Calculations on Au(Hg) in Ba2Hg (space group No. 139) (1 out of 9) with rev-vdW-DF2 yield a density of states within about 0.4 eV of the Fermi level of 0.932 states/eV per atom.
Calculations on the (11-20) surface of Mn2ZnC (space group R3m) (8.4 Å film) with r2SCAN (remark: doubtful) yield a surface energy of 1.87 J/m2.
Calculations on the (110) surface of Mg5ZnO6 (space group P-4m2) (4.0 Å film) with r2SCAN yield an electron affinity of 3.01 eV.
With DD-r²SCANH, we obtain for Se(I) (site 4 of 5) in Cs2Hg3I8 (space group No. 1) (1 out of 16) a net spin moment of the cell of 1 μB and a largest spin moment on one atom of 0.441 μB.
Calculations on the (010) surface of HgZnS2 (space group Pna21) (11.9 Å film) with EV93 yield an electron affinity of 3.79 eV.
With r2SCAN, we obtain for a (110)-oriented slab of Mn2FeGa (approx. thickness 8 Å, Al instead of the outermost Ga) a density of states within about 0.2 eV of the Fermi level of 0.727 states/eV per atom, a spin polarisation near the Fermi level of -10.69 % and a largest spin moment on one atom of 3.617 μB.
With PBEsol, we obtain for a neutral Y vacancy in YAu4Sn (space group P4/mmm) (24-atom cell, from the pure elements) a formation energy of 3.96 eV.
With N12, we obtain for RbKTlFeO4 (space group No. 82) (remark: not the ground state) a volume of 18.3 Å³/atom.
Calculations on a Ti3TaMo8(001) slab (space group No. 71) (thickness t = 14.3 Å) with r2SCAN yield a work function of 4.12 eV.
Calculations on Va(Hf)⁰ (site 1 of 2) in ScHf2ZrN4 (space group No. 10) (32-atom supercell) with r2SCAN yield a mean outward shift of the defect site's first shell of neighbours of 0.121 Å and a largest shift of a host atom of 0.131 Å.
With HSE06, we obtain for Ba2IrBiO6 (space group No. 2) (remark: doubtful) a formation energy of -1.70 eV/atom.
With r²SCAN+D3(BJ), we obtain for a nanosheet of TaMoReSe6 (space group No. 8) (1-layer) a formation energy of -0.64 eV/atom.